crystal & system & theory & remark & energy difference from the rocksalt polymorph [meV per formula unit] \\
\hline
wurtzite SrO with 1 Be for Sr in 16 formula units & stress-free & LDA & not checked against measurements; the wurtzite cell's phonons weren't tested & 172.9 \\
wurtzite CaO with 4 Be for Ca in 16 formula units & one quasi-random cell, stress-free & HSE06 on r2SCAN+rVV10 geometries & not checked against measurements; the wurtzite cell is probably only metastable; the wurtzite cell's phonons weren't tested & 96.0 \\